Calculated properties

B2GP-PLYP-D3(BJ)//ωB97X-D3(BJ) predicts that the gas-phase dissociative ionization e⁻ + AsHCl2 → AsHCl + Cl⁺ + 2 e⁻ (remark: not checked against measurements) has a thermochemical onset at 0 K of 15.99 eV.
DFT-r2SCAN predicts that the point defect Nb_Si in beta-silicon nitride (remark: the spin is unsure) has an unpaired electron number in the q = +1 state of 0.0, an unpaired electron number in the q = 0 state of 1, an unpaired electron number in the q = -1 state of 2, an unpaired electron number in the q = -2 state of 1, an unpaired electron number in the q = -3 state of 0.0 and an unpaired electron number in the q = -4 state of 1.
r²SCAN+rVV10 on r²SCAN geometries gives an added Mo atom in a-SiN:H (H content 20 at.%) (in charge state +2, EF = (E_VBM + E_CBM)/2, averaged over the most favourable site per cell) (remark: not checked against measurements; the glass is a bond-switching model; the glass settled further in some cells) an E_sol (ref. bulk Mo) of 4.21 eV and a solution energy (atomic Mo reference) of -1.78 eV.
transition-state theory on r²SCAN+rVV10 (no better than guessing on published processes) gives the initial uptake of bis(ethylcyclopentadienyl)ruthenium after the inhibitor aniline (100 Pa; a full layer wherever it stays) on pristine Co(0001) against a methylated amorphous SiO2 model of SiOCH bearing 2.8 Si-CH3 and 1.4 OH groups per nm² (10 Pa precursor partial pressure) (remark: this method missed its lab check on sticking probabilities; first steps on ideal surfaces, not a film's selectivity; one patch of a glass that a learned potential made; the limits are for a further step that takes 1 s or no time; the slab may have a lower form; this approach missed its lab check on selectivity; uptake on Co(0001) may be too high; uptake on SiOCH is rough) a minimum log10 ratio of the uptake rate on Co(0001) to that on SiOCH at 150 °C of 8.8 and an upper bound on log10 of the uptake-rate ratio, Co(0001) to SiOCH, at 150 °C of 12.8.
r²SCAN+rVV10 predicts that N replacing one S atom in isolated 1L pentagonal PdS2 (remark: not checked against measurements) has an E_f(q=0), references N2 gas and α-S of 2.02 eV.
scalar-relativistic r²SCAN predicts that the isolated neutral N–Pt diatomic system (different orbitals for different spins, lowest state found) has an excess of α over β electrons at an interatomic distance of 1.1 Å of 1, an excess of α over β electrons at an interatomic distance of 1.2 Å of 1, an excess of α over β electrons at an interatomic distance of 1.3 Å of 1, an excess of α over β electrons at an interatomic distance of 1.4 Å of 1 and an excess of α over β electrons at an interatomic distance of 1.5 Å of 1.
ωB97M-V//ωB97X-D3(BJ) gives gaseous HfF4(PMe3) (name: tetrafluoro(trimethylphosphine)hafnium) (remark: not checked against measurements; the ion is at best metastable; a dipole-bound anion wouldn't show in this basis) an adiabatic electron affinity (EA_a) of -0.21 eV.
PBE0-D3(BJ)//ωB97X-D3(BJ) gives the gas-phase dissociation FeCpH(CO) → FeCpH + CO (remark: not checked against measurements) a 0 K bond dissociation energy of 0.89 eV.
r²SCAN+rVV10 predicts that a zero-bias junction of w-AlN(0001) with Ti-terminated TiN(111) on both sides (tFE = 16 cation layers, TiN (rock salt) strained to the FE, abrupt interfaces, single domain) (remark: not checked against measurements) has a lower principal epitaxial strain of the electrode on the film (tensile positive) of 3.9 % and a principal strain ε_max of the electrode constrained to the film lattice (negative if compressive) of 3.9 %.
DFT-PBEsol gives In-substituted m-phase HfO2 (P21/c) with an In cation fraction of 6.25% and a compensating O-vacancy fraction of 1.56% (on a (001) polar-phase template at -2% epitaxial strain, in its own energetically favored orientation, one Hf30In2O63 quasirandom configuration) (remark: not checked against measurements) a mean strain-clamped static permittivity, electronic plus ionic of 17.2, an ε⊥ at constant strain (long axis ∥ film normal, twofold axis in the film plane) of 14.9, a ⟨ε∞⟩ of 4.96, a minimum principal static dielectric constant (clamped, constant strain) of 14.5, a middle principal static relative permittivity at fixed strain of 18.1 and a largest principal low-frequency dielectric constant, clamped (fixed strain) of 18.9.
DFT-r2SCAN gives diffusion of the Al vacancy along the coincidence interface of RuAl(110) with Si-terminated 3C-SiC(111) (near-coincidence 13:20 cell, rotated through 16.1°, SiC layer under 0.8% and -1.3% in-plane strain) (remark: this method missed its lab check; an idealized interface; not relaxed in its magnetic state) a lowest activation energy for migration along the boundary minus that in the bulk of 0.18 eV and a migration barrier in the easiest direction minus the bulk's, plus the segregation energy of -1.25 eV.
DFT-r2SCAN predicts that an H atom (neighbours Zn at 1.65 Å (which has 3 O), In at 1.88 Å (5 O); nearest O at 2.44 and 2.66 Å) at an O vacancy holding one H (charge 0; as H on metal; the missing O was bonded to 1 In and 3 Zn; nearest metals Zn at 1.9 Å, Zn at 2.0 Å, In at 2.2 Å, Zn at 2.2 Å and Zn at 3.1 Å) in amorphous multicomponent oxide with In, Ga and Zn cations in a mole ratio of 5:1:6 (remark: not checked against measurements; a learned potential made the glass; it may ionize in a larger cell; this form is never the stable one in HSE06) has an isotropic hyperfine constant A_iso of ¹H of 29.3 MHz, a smallest-magnitude eigenvalue of the ¹H hyperfine matrix of 27.5 MHz, a ¹H HFCC (intermediate-magnitude principal component) of 28.0 MHz and a largest-magnitude principal value of the ¹H hyperfine tensor of 32.2 MHz.
DFT (LDA) gives wurtzite Al0.83Sc0.17N with compensating vacancies on 4.17% of the cation sites and compensating vacancies on 4.17% of the N sites (stress-free, one quasi-random Al38Sc8N46 cell) (remark: the same calculation in r2SCAN+rVV10 missed its lab check) an in-plane optical dielectric constant (perpendicular to c) of 5.15 and an ε∞ parallel to c of 5.29.
DD-r²SCAN predicts that F on O's site in MgO (Fm-3m) (in its lowest form at each charge) (remark: not checked against measurements) has a defect relaxation volume in charge state +1 at EF = E_VBM of 1.7 Å^3, a defect relaxation volume in charge state +1 at EF = E_CBM of 12.1 Å^3, a biaxial strain coefficient of the formation energy ((001) plane, tensile strain positive) in charge state +1, Fermi energy at the valence-band maximum of -27 meV/% and a linear coefficient of E_f(ε) for uniaxial stress in the [110] direction, ε > 0 in tension, charge state +1, εF at the VBM of -13 meV/%.
DFT-r2SCAN gives an O atom (bonded to 1 In and 2 Ga; 2.61 Å from the defect) at interstitial H (charge -1; as H on metal; nearest metals Ga at 1.5 Å, In at 2.3 Å, Zn at 2.5 Å, Zn at 2.5 Å and Zn at 3.1 Å) in amorphous multicomponent oxide with In, Ga and Zn cations in a mole ratio of 1:1:4 (remark: such values missed their lab check; a learned potential made the glass; usually not the lowest form at this charge; includes a lasting rearrangement of the glass) a nuclear quadrupole coupling constant C_Q of ¹⁷O of 5.02 MHz and an asymmetry parameter η of the electric field gradient tensor of 0.49.
r²SCAN on r²SCAN+rVV10 geometries predicts that an unsupported (110) nanosheet comprising 4 cationic layers of orthorhombic Pbcn-ZrO2 (Miller indices referred to a 5.0 × 5.6 × 5.2 Å cell, 2 H2O adsorbed per 39 Å² surface cell on each side) (remark: not checked against measurements; the Pbcn crystal isn't quite a minimum; it may have no barrier to the lower form; only metastable) has an energy with respect to the bulk monoclinic (P21/c) phase and isolated H2O at 0 K of 122.1 meV per cation.
HSE06 on r²SCAN geometries gives an In atom (bonded to 5 O; 3.88 Å from the defect) at interstitial H (charge +1; as a hydroxyl; nearest metals Ga at 2.6 Å, In at 2.6 Å, In at 2.6 Å, In at 3.0 Å and Zn at 3.2 Å) in amorphous multicomponent oxide with In, Ga and Zn cations in a mole ratio of 3:1:1 (remark: such values missed their lab check, which had only other elements; a learned potential made the glass) a nuclear quadrupole interaction constant C_Q(¹¹⁵In) of 158 MHz.
DFT-r2SCAN gives Ta2Be (I4/mcm) (remark: not checked against measurements) a ρλ along the a axis at constant λ of 13.9 ×10⁻¹⁶ Ω m², a c-axis ρ₀λ figure of merit in the constant-mean-free-path approximation of 9.15 ×10⁻¹⁶ Ω m² and a direction-averaged ρ₀λ product (constant mean free path approximation) of 11.9 ×10⁻¹⁶ Ω m².
DFT-r2SCAN predicts that an O atom (bonded to 3 In and 1 Zn; to 3 In without the defect; 3.64 Å from the defect) at interstitial H (charge +1; as a hydroxyl; nearest metals Zn at 2.6 Å, In at 2.7 Å, In at 2.8 Å, Ga at 3.2 Å and Ga at 3.2 Å) in low-density amorphous InGaZnO4 (5.53 g/cm³) (remark: such values missed their lab check; a learned potential made the glass; includes a lasting rearrangement of the glass) has a nuclear quadrupole coupling constant C_Q of ¹⁷O of 1.92 MHz and an asymmetry parameter η of the electric field gradient tensor of 0.55.
r²SCAN-D4//ωB97X-D3(BJ) predicts that the formation of the NbBr2⁺/O⁻ ion pair in electron collisions with free NbOBr2 molecules (remark: not checked against measurements) has a thermochemical onset at 0 K of 13.79 eV.
RPBE gives Ni at the Ir/TiN coincidence phase boundary with (111) planes facing each other and Ti-terminated TiN (one impurity atom per 1.02 nm², near-coincidence match of 16:13 surface cells, in-plane rotation 13.9°, misfit accommodated by straining TiN 0.8% and 0.8%) (remark: not checked against measurements; an idealized interface, with no sites tried inside the TiN) an energy change on moving the solute from a substitutional site in bulk Ir to the most stable segregation site of -0.23 eV.
scalar-relativistic PBE0 gives the isolated neutral Kr–Ag diatomic system (vs. Ecm, classical scattering on the repulsive part of V(r), lowest state found) (remark: not checked against measurements) a diffusion cross section at 100 eV of 4.74 Å², a diffusion cross section at 300 eV of 3.04 Å², a diffusion cross section at 1000 eV of 1.72 Å² and a diffusion cross section at 3000 eV of 0.893 Å².
PW6B95-D3(BJ)//ωB97X-D3(BJ) gives RhCl(PF3)2 + SiCl3 → Rh(PF3)2 + SiCl4 (abstraction, gas phase) (remark: the same calculation in ωB97M-V missed its lab check on transition metals' reaction enthalpies) a molar reaction enthalpy ΔrH at T = 298 K of -99.5 kJ mol⁻¹.
r²SCAN+rVV10 on r²SCAN geometries gives an extra Co atom in fluorosilicate glass (SiOF) with 7% F (net charge 0, mean of per-cell minimum-energy sites) (remark: not checked against measurements; the glass is a bond-switching model) an E_sol (ref. bulk Co) of 3.66 eV and a solution energy (atomic Co reference) of -1.23 eV.